When HCOOH* → CHOH* + O* on Ru(0001) with 3.1 nm⁻² of preadsorbed N,N'-dimethylacetamidinate (1.59 nm² cell, Me-amd: N,N'-dimethylacetamidinate) is calculated with harmonic transition-state theory on RPBE//rev-vdW-DF2, the log10 of the probability of reaction per impinging gas molecule at 300 °C, provided the layer does not block it is -20.9.